compound; system; theory; remark; result
amorphous Al2O3 surface at a coverage of 7.2 OH per nm²; O atom (bonded to C, and to Al of the surface) of intact adsorbed HCOOH, coverage 0.90 per nm²; HSE06 ΔSCF on r2SCAN+rVV10 geometries; "one small patch, and a learned potential made the glass; the surface is metastable, as it has a lower form; at best metastable, as a reacted form is lower"; "EB(O 1s) (adsorbate-free surface E_vac = 0, calibrated to one experimental line) 538.88 eV; O 1s CLS relative to the substrate component 2.89 eV"
Al atom occupying an W site in amorphous W2N; mean over sites; DFT-r2SCAN; "not checked against measurements; a learned potential made the glass; some hops don't start from their lowest state; sites were chosen for an easy hop of the host's atom"; defect-pair binding energy with a neighbouring V_W (positive: attractive, negative: repulsive) -0.03 eV
ZrO2 in non-crystalline form; reaction Zr-O + NH3 → Zr-NH2 + H-O of one molecule with one Zr-O bond, at one 2.02 Å bond picked as typical, with the attacked Zr bonded to 7 O, and the leaving O to 3 Zr at angles of 107° and 145° to the bond, in the product; r2SCAN+rVV10; "a learned potential made the glass; other bonds change too; the attacked bond doesn't fully break"; "Zr–O distance for the scissile bond (attacked to departing atom) 2.05 Å; Zr···N separation of the attacked centre and the guest molecule's N 2.25 Å; N(molecule)–H(transferred) distance 3.53 Å; distance of the transferred hydrogen atom from the leaving oxygen atom 0.97 Å"
(100) face of bare copper; ordered monolayer of the phosphonic acid C10H6F17O3P (R-PO(OH)2 → RPO3* + H2, R = 1H,1H,2H,2H-perfluorodecyl), 2.63 molecules per nm², 1 per cell; r2SCAN+rVV10 on rev-vdW-DF2 geometries; "this kind of calculation missed its lab check; such changes were mostly too negative"; work function shift ΔΦ on coating 1.62 eV
the gas-phase reaction HfCl3(NSi2H6) → HfCl3 + NSi2H6; NSi2H6: disilylamido; a collision-limit estimate on ωB97M(2)//PBE0-D3(BJ); not checked against measurements; "upper bound on log10(k∞/s⁻¹) at 200 °C -34.3; upper bound on log10(k∞/s⁻¹) at 300 °C -24.9; upper bound on log10(k∞/s⁻¹) at 400 °C -18.3"
Cu + Pt system (two neutral atoms in free space); lowest electronic state found, head-on collision, by centre-of-mass energy; scalar-relativistic Hartree-Fock; not checked against measurements; "distance of closest approach at 300 eV 0.877 Å; distance of closest approach at 1000 eV 0.658 Å; distance of closest approach at 3000 eV 0.4849 Å"
substitutional N on the O site in amorphous In-Zn-O (In:Zn = 1:2); at an O site originally bonded to Zn at 1.93 Å, Zn at 2.07 Å, Zn at 2.07 Å, Zn at 2.15 Å, Zn at 2.16 Å; DD-PBE0; "a learned potential made the glass; not checked against measurements, and a related check on crystals missed; one site in one model"; "V_O filling energy per ½N2 (charge 0 vacant, -1 occupied, εF at the CBM, negative if energy is released) 0.03 eV; V_O filling energy per ½N2 (charge +2 vacant, -1 occupied, εF at the CBM, negative if energy is released) 0.86 eV"
Si(111), with one Br on each top Si atom; "etch step (*Si)2SiBr2 + HBr(g) → (*Si)SiBr3 + *SiH (HBr breaking the Si-Si back bond; once the site has reacted with 1 HBr), 1.15 nm² cell"; HSE06-D3(BJ)//r2SCAN+rVV10; "r2SCAN+rVV10 missed its lab check on barriers; a barrierless path may exist; a higher saddle may lie on the way; includes the strain of a crowded layer; other bonds change too; the saddle covers only a later part of the step; the saddle covers only part of the step"; reverse barrier 1.99 eV
EtCpH adsorbed on Ni/Si-terminated NiSi(111); EtCpH: 1-ethylcyclopentadiene; detailed balance with unit sticking on r2SCAN+rVV10//rev-vdW-DF2; the same calculation in rev-vdW-DF2 missed its lab check on binding energies; "log10 of the desorption rate constant in s⁻¹ at 200 °C -4.9; log10 of the desorption rate constant in s⁻¹ at 300 °C -0.7; log10 of the desorption rate constant in s⁻¹ at 400 °C 2.3"
amorphous oxide of In and Ga in the atomic ratio 1:1; "O atom (bonded to 3 In; 3.65 Å from the defect) at interstitial H (charge +1; as a hydroxyl; nearest metals Ga at 2.4 Å, Ga at 2.5 Å, In at 2.5 Å, In at 2.6 Å and Ga at 3.1 Å)"; LAK on r2SCAN geometries; "such values missed their lab check; a learned potential made the glass"; ¹⁷O quadrupolar coupling constant C_Q 4.32 MHz
bare molybdenum(110); "reaction MoO2Cl2 → MoOCl2* + O* at a full inhibitor layer of butanal (bound by butanal → C4H7O* + ½ H2; 5.9 per nm²), less one molecule per cell,, 1.54 nm² cell, gas at 10 Pa"; transition-state theory on optB88-vdW//r2SCAN+rVV10; "not checked against measurements; a higher saddle may lie on the way; the inhibitors move aside, over an unknown barrier; with estimated vibrations"; "lg(k_rev/s⁻¹), T = 400 °C 6.5; log10 of the reaction probability per impingement at T = 400 °C 0.0"
a-InGaZnO4 at a low density of 5.24 g/cm³; "Zn atom (bonded to 4 O; 3.67 Å from the defect) at interstitial H (charge -1; as a hydroxyl; nearest metals Zn at 2.4 Å, Zn at 2.5 Å, Zn at 2.6 Å, In at 3.1 Å and Ga at 3.3 Å)"; DFT-r2SCAN; "such values missed their lab check; a learned potential made the glass; metals trap two of the electrons, and in HSE06 such forms are almost never as stable as charge +1; includes a lasting rearrangement of the glass"; "⁶⁷Zn NMR quadrupolar coupling parameter C_Q -26.3 MHz; asymmetry parameter η of the electric field gradient tensor 0.40"